| crystal | symmetry | case | functional | remark | result |
|---|---|---|---|---|---|
| 2H-WS$_{2}$ | P6$_{3}$/mmc | Cl$_{S}$-V$_{S}$ complex, 2H polytype, at the measured lattice, charge -1, atom: Cl with 3 W at 2.43 to 2.44 Å and 2 S at 3.10 Å, part of the defect | r2SCAN | - | Cl Bader charge q (ground state) -0.54 e |
| aqueous conversion of [In(C2H2O2S)(H2O)4]⁺ (distorted octahedral, singlet, ligand bound by 1 carboxyl O and 1 thiol S) to [In(C2H2O2S)(H2O)5]⁺ (pentagonal bipyramidal, singlet, ligand bound by 1 carboxyl O and 1 thiol S) | - | balanced by liquid water; ligand, in any protonation state: thioglycolate | ωB97M-V/SMD//B3LYP-D4 with no outer waters | not checked against measurements | standard free energy change ΔG° at 25 °C 20.5 kJ/mol |
| cubic Y2O3 | Ia-3 | vacancy of O, net spin 0 μB at charge +2 and 1 μB at charge +1 | HISS | this method missed its lab check | trap level E$_{t}$ − E$_{v}$ (2+/+) 3.60 eV; trap depth E$_{c}$ − E$_{t}$ (2+/+) 2.83 eV |
| reaction [Zr(OH)$_{2}$(H$_{2}$O)$_{6}$]²⁺ + C$_{2}$H$_{2}$O$_{4}$ ⇌ [Zr(C$_{2}$O$_{4}$)(H$_{2}$O)$_{6}$]²⁺ + 2 H$_{2}$O in aqueous solution | - | ligand, in any protonation state: oxalate | ωB97M-V/C-PCM//B3LYP-D4 with no outer waters | not checked against measurements, and ωB97M-V/SMD's mean absolute error on binding constants is 8.1 log units | base-10 logarithm of the equilibrium constant at 25 °C 5.6 |
| the reaction SiC* → C* + Si* on Ru(0001) | - | - | optB88-vdW//rev-vdW-DF2 | the same calculation in rev-vdW-DF2 missed its lab check | barrier height from the adsorbed reactant to the transition state 0.35 eV |
| gas-phase reaction SiBr3I → SiBr3 + I | - | - | ωB97M(2)//PBE0-D3(BJ) | - | heat of reaction, ΔH, at 298 K 290.9 kJ/mol |
| elementary step cyclo[C(CCH$_{2}$)CHCH(O)CHCHCH]* + O* -> cyclo[C(CCH)CHCH(O)CHCHCH]* + OH* on the Mo(111) surface | - | - | r²SCAN+rVV10//rev-vdW-DF2 | not checked against measurements | ΔE$_{rxn}$ (species adsorbed separately) 0.24 eV |
| O_i point defect near the interface of a-Al$_{2}$O$_{3}$ on a-InGa$_{3}$Zn$_{2}$O$_{8}$ | - | 1.2 Å into the amorphous Al2O3 from interface 2, bonded to 1 Ga + 1 O + 1 Zn at charge +2, bonded to 2 Al + 1 Zn at charge -2 | r2SCAN | one site in one model; a metastable level in HSE06; the glass itself may hold the carrier; not converged with the cell's size; the same calculation in HSE06 missed its lab check | thermodynamic charge-state transition energy (0/-1) measured from the valence band top of amorphous InGa$_{3}$Zn$_{2}$O$_{8}$ 1.42 eV |
| Si(110), with one H on each top Si atom | - | etch step (*Si)SiF3 + HF(g) + HF(g) → *SiH + HF(g) + SiF4(g) (HF breaking the last Si-Si back bond, with a second HF as the proton's relay; once the site has reacted with 2 HF), 1.25 nm² cell | HSE06-D3(BJ)//r²SCAN+rVV10 with a ωB97M-V cluster correction | r2SCAN+rVV10 missed its lab check on barriers; may include the relief of strain in an etched pit | E$_{a}$,rev (from an intermediate) 4.56 eV |
| interstitial Na in a-SiCN:H with 39 at.% H | - | net charge +1, mean of the cells | DD-PBE0 on r²SCAN geometries | not checked against measurements; the glass is a bond-switching model | energy barrier to migrate 10 Å from the most stable site 0.87 eV |
| aqueous [Cr(C2H7NO)(H2O)5]³⁺ | - | octahedral, quartet, ligand bound by 1 alcohol O, protonated at amine N; ligand, in any protonation state: ethanolamine | B3LYP-D4/C-PCM with no outer waters | - | highest harmonic vibrational frequency 3803 cm-1 |
| AlCl3 adsorbate on bixbyite In2O3(111) bearing 10.1 F per nm² from fluorination | - | coverage 0.56 per nm², intact | RPBE-D3//r²SCAN+rVV10 | not checked against measurements; one of several forms of this termination; counts from the monomer, though the vapour can be largely dimers; a bond of the surface opens | adsorption energy (negative if bound) -2.16 eV |
| free pair of neutral scandium and hafnium atoms | - | lowest-energy state found, with respect to the isolated atoms | scalar-relativistic ωB97M-V | not checked against measurements | E$_{int}$ at R = 0.7 Å 612.8 eV; E$_{int}$ at R = 0.8 Å 362.2 eV; E$_{int}$ at R = 0.9 Å 219.4 eV |
| gas-phase reaction Ga(iPr-fmd)3 → Ga(iPr-fmd)2 + iPr-fmd | - | iPr-fmd: N,N'-diisopropylformamidinato | PBE0-D3(BJ) | - | d(Ga-N) to the leaving ligand in the reactant 2.081 Å; total Wiberg-Mayer bond order to the dissociating ligand 0.91; q$_{Bader}$(leaving ligand) in the reactant -0.61 e; non-ZPE-corrected dissociation energy to fragments in their unrelaxed geometries 402 kJ/mol |
| amorphous SiO2 with 4.1 OH per nm² | - | reaction O-H* + Si(nPr)(OMe)3 → O-Si(OMe)3* + C3H8 (first ligand exchange), 1.45 nm² cell | transition-state theory on r²SCAN+rVV10 | this method missed its lab check on barriers; one patch of a glass that a learned potential made | log10 of the rate coefficient in s⁻¹ for crossing the barrier out of the adsorbed state at 100 °C -14.4; log10 of the rate coefficient in s⁻¹ for crossing the barrier out of the adsorbed state at 200 °C -8.6; log10 of the rate coefficient in s⁻¹ for crossing the barrier out of the adsorbed state at 300 °C -4.9; log10 of the rate coefficient in s⁻¹ for crossing the barrier out of the adsorbed state at 400 °C -2.3 |
| NiAl | Pm$\bar{3}$m | Zr$_{Ni}$ | RPBE on r²SCAN geometries | not checked against measurements | solution energy of Zr relative to bulk Zr and bulk Ni 2.64 eV |
| 3C-SiC | - | Mg$_{Si}$, in the q = -2 charge state | PBEsol | - | magnesium–carbon distance for the 4 closest carbon neighbors 2.07 Å; Mg–C bond-stretching force constant (4 nearest C neighbours) 7.5 eV/Å² |
| freestanding Hf$_{0.5}$Zr$_{0.5}$O$_{2}$ membrane with (110) faces and 6 cation layers, derived from the tetragonal P42/nmc polymorph | - | Miller indices referred to a 3.6 × 3.6 × 5.2 Å cell, alternating Hf and Zr planes, 1 O each replaced by 2 F per surface per 26 Å² cell | r²SCAN+rVV10 | not checked against measurements; it may have no barrier to the lower form; only metastable | mean M–(μ_2-F) bond distance on the face with the higher vacuum energy level 2.14 Å; mean Bader charge on F atoms coordinated to 2 cations on the higher-vacuum-level face -0.76 e; mean M–(μ_2-O) bond distance on the face with the higher vacuum energy level 1.96 Å; mean Bader charge on O atoms coordinated to 2 cations on the higher-vacuum-level face -1.18 e; mean M–(μ_3-O) bond distance on the face with the higher vacuum energy level 2.13 Å; mean Bader charge on O atoms coordinated to 3 cations on the higher-vacuum-level face -1.35 e |
| Lu-substituted Al$_{0.83}$Sc$_{0.17}$N in the rocksalt structure (Lu cation-site fraction 4.17%) | - | stress-free, Al$_{38}$Sc$_{8}$Lu$_{2}$N$_{48}$ SQS supercell, one configuration | LDA | not checked against measurements | unit-cell edge length a 4.134 Å |
| ferroelectric orthorhombic HfO$_{2}$ | - | interstitial Sn diffusion, path: the lowest for long-range travel along one line, charge +4 | HSE06 | depends on the cell's size; not checked against measurements | lowest eigenvalue of the saddle-point elastic dipole tensor relative to the orientation-averaged ground state (positive for lattice expansion) -21.9 eV; ΔP$_{2}$ (ΔP$_{1}$ ≤ ΔP$_{2}$ ≤ ΔP$_{3}$), principal values of the saddle-point elastic dipole minus the orientation-averaged ground-state dipole, positive = expansive -2.6 eV; largest principal value of the saddle-point elastic dipole tensor relative to the orientationally averaged ground-state dipole tensor (positive for lattice expansion) 18.9 eV |
| the gas-phase dissociation Sc(SH)2 → Sc(SH) + SH | - | - | CCSD(T)//ωB97X-D3(BJ) | not checked against measurements; a ground state's spin is unsure | ΔE$_{diss}$(0 K) 3.84 eV |
| slab model of the antipolar orthorhombic Pbca ZrO$_{2}$ (100) surface (free-standing, 6 cation layers) | - | orientation referred to a 10.1 Å × 5.3 Å × 5.1 Å cell, in-plane strain ε$_{xx}$ = ε$_{yy}$ = -1.5%, uncovered faces | LDA on r²SCAN+rVV10 geometries | not checked against measurements | γ$_{surf}$ (mean of both faces, relative to the equally strained crystal) 2.04 J m⁻²; energy relative to the unstrained bulk monoclinic (P21/c) phase 572.7 meV per cation; E$_{rel}$ of the parent bulk at equal strain (ref. unstrained bulk m-phase, P21/c) 21.0 meV per cation; vacuum-level difference ΔE$_{vac}$ between the two sides (absolute value) 0.00 eV |
| gas-phase protolysis CuCl + HN(CH3)2 → Cu(N(CH3)2) + HCl | - | - | CCSD(T)//ωB97X-D3(BJ) | the same calculation in ωB97M-V missed its lab check on transition metals' reaction enthalpies | reaction enthalpy ΔH$_{r}$ (298 K) 138.6 kJ/mol |
| Mg-doped wurtzite Al$_{0.67}$Sc$_{0.33}$N with 12.5% cation substitution and compensating N vacancies on 4.17% of N sites | - | stress-free, Al$_{26}$Sc$_{16}$Mg$_{6}$N$_{46}$ SQS supercell, one configuration | HSE06 | this method missed its lab check | theoretical bandgap (counting any defect levels) 2.48 eV |